DFT results

Q: What does DFT-PBEsol give for monoclinic Al<sub>8</sub>CoPtNi<sub>2</sub> in C2/m (remark: doubtful: the cell and its end members may not have kept one structure)?
A: The enthalpy of mixing ΔH<sub>mix</sub> from the Cmmm end members Al<sub>4</sub>PtNi and Al<sub>4</sub>CoNi is 24.06 meV per atom.